1. monoclinic S5Se (C2): PBE+D3(BJ) mean distance from Se to its 2 nearest neighbours 2.258 Å, mean distance from S to its 2 nearest neighbours 2.113 Å
2. triclinic Se5Te (P1): DFT-PBE mean distance from Se to its 2 nearest neighbours 2.455 Å